At the DD-PBE0 on HSE06 geometries level, a vanadium atom occupying a silicon lattice site in zinc-blende CSi (3C, charge state -1, total spin 1, close to Td) shows a total carbon spin population of 0.03 electrons, a total silicon spin population of 0.14 electrons and a total vanadium spin population of 1.83 electrons.